DFT results

In the lab, Cu2CdGeSe4 (α, stannite type, I-42m) shows a band gap of 1.2 eV. According to DFT-r2SCAN, kesterite copper cadmium germanium selenide has a calculated bandgap of 0.16 eV.
At the DFT-HSE06 level, rhombohedral Zn8Sc15SbO32 [R-3m] shows a calculated bandgap of 2.57 eV.
As measured, SrTaO2N (I4/mcm) has an optical gap of 2.1 eV (powder, diffuse reflectance onset). According to G0W0 with spin-orbit coupling, perovskite strontium tantalum oxynitride [I4/mcm] has a calculated bandgap of 2.07 eV.
According to DFT-r2SCAN, orthorhombic Fe3Pt13 [Amm2] has a calculated bandgap of 0.00 eV.